{"compound": "Y2ZnB2", "space_group": "Cmmm", "method": "DFT (r2SCAN)", "magnetisation [T]": 0.075, "spin polarisation at Fermi level [%]": 2}
{"compound": "Cs4TlPu3O12", "space_group": "C2/m", "method": "DFT (r2SCAN)", "magnetisation [T]": 0.097}
{"compound": "Cs3FeBr5", "space_group": "I4/mcm", "method": "r2SCAN+U+rVV10", "magnetisation [T]": 0.14}
{"compound": "TaMnRuIr", "space_group": "F-43m", "method": "DFT (r2SCAN)", "magnetisation [T]": 0.95, "spin polarisation at Fermi level [%]": -20}
{"compound": "Fr3PuO4(OH)2·3H2O", "space_group": "C2/c", "method": "r2SCAN+U", "magnetisation [T]": 0.039}
{"compound": "Hf2VPt", "space_group": "P4/mmm", "method": "DFT (r2SCAN)", "magnetisation [T]": 0.31, "spin polarisation at Fermi level [%]": -44}
{"compound": "CrNi5Ir2", "space_group": "Pbam", "method": "DFT (r2SCAN)", "magnetisation [T]": 0.42, "spin polarisation at Fermi level [%]": -32}
{"compound": "TiCu2Au3", "space_group": "P4/mmm", "method": "DFT (r2SCAN)", "magnetisation [T]": 0.12, "spin polarisation at Fermi level [%]": 30}
{"compound": "TlAg2CuF8", "space_group": "I-4", "method": "DFT (r2SCAN)", "magnetisation [T]": 0.15}
{"compound": "La2Ni9In", "space_group": "Cmmm", "method": "DFT (r2SCAN)", "magnetisation [T]": 0.12, "spin polarisation at Fermi level [%]": -43}
{"compound": "Ni2RhPt8", "space_group": "C2/m", "method": "DFT (r2SCAN)", "magnetisation [T]": 0.39, "spin polarisation at Fermi level [%]": -22}
{"compound": "Fe5Ni5Ir2", "space_group": "C2/m", "method": "DFT (r2SCAN)", "magnetisation [T]": 1.62, "spin polarisation at Fermi level [%]": -40}
{"compound": "Rb4CeNp3S8", "space_group": "R-3m", "method": "r2SCAN+rVV10", "magnetisation [T]": 0.33}
{"compound": "Ba2FeOsO6", "space_group": "R-3m", "method": "r2SCAN+U", "magnetisation [T]": 0.17}
{"compound": "Sc3FeC4", "space_group": "Immm", "method": "DFT (r2SCAN)", "magnetisation [T]": 0.065, "spin polarisation at Fermi level [%]": -4}
{"compound": "Ba8Bi3Sb2", "space_group": "Cmmm", "method": "r2SCAN+rVV10", "magnetisation [T]": 0.018, "spin polarisation at Fermi level [%]": 49}
{"compound": "ThU3S4", "space_group": "Cmmm", "method": "DFT (r2SCAN)", "magnetisation [T]": 0.18, "spin polarisation at Fermi level [%]": 6}
{"compound": "Sr3SnRuO7", "space_group": "I4mm", "method": "DFT (r2SCAN)", "magnetisation [T]": 0.15, "spin polarisation at Fermi level [%]": -93}
{"compound": "NaPuCl5", "space_group": "C2/c", "method": "r2SCAN+U", "magnetisation [T]": 0.23}
{"compound": "MnAl2Sb2(PO4)6", "space_group": "R-3", "method": "r2SCAN+U", "magnetisation [T]": 0.14}
{"compound": "CsCuMnCl5", "space_group": "C2/c", "method": "r2SCAN+U+rVV10", "magnetisation [T]": 0.22}
{"compound": "Zr5Fe6Al", "space_group": "Immm", "method": "DFT (r2SCAN)", "magnetisation [T]": 0.46, "spin polarisation at Fermi level [%]": -27}
{"compound": "hcp Pd", "method": "DFT (r2SCAN)", "magnetisation [T]": 0.33, "spin polarisation at Fermi level [%]": -82}
{"compound": "Y6CoGa2", "space_group": "P-62m", "method": "DFT (r2SCAN)", "magnetisation [T]": 0.10, "spin polarisation at Fermi level [%]": 46}
{"compound": "ScHf2Co", "space_group": "Cmcm", "method": "DFT (r2SCAN)", "magnetisation [T]": 0.054, "spin polarisation at Fermi level [%]": 6}
{"compound": "MnSn", "space_group": "P6_3/mmc", "method": "DFT (r2SCAN)", "magnetisation [T]": 0.91, "spin polarisation at Fermi level [%]": -4}
{"compound": "C12H16Br2CuN4O4", "space_group": "P2_1/c", "method": "r2SCAN+rVV10", "magnetisation [T]": 0.029}
{"compound": "LaY4Mg5", "space_group": "P4/mmm", "method": "DFT (r2SCAN)", "magnetisation [T]": 0.009, "spin polarisation at Fermi level [%]": -8}
{"compound": "Mn2Pt9As", "space_group": "P4/mmm", "method": "DFT (r2SCAN)", "magnetisation [T]": 0.65, "spin polarisation at Fermi level [%]": 12}
{"compound": "Nb3Fe", "space_group": "P2_1/m", "method": "DFT (r2SCAN)", "magnetisation [T]": 0.060, "spin polarisation at Fermi level [%]": 0.0}
{"compound": "Fe3Co5", "space_group": "Cmmm", "method": "DFT (r2SCAN)", "magnetisation [T]": 2.35, "spin polarisation at Fermi level [%]": -58}
{"compound": "Sr28In11", "space_group": "Imm2", "method": "DFT (r2SCAN)", "magnetisation [T]": 0.007, "spin polarisation at Fermi level [%]": 93}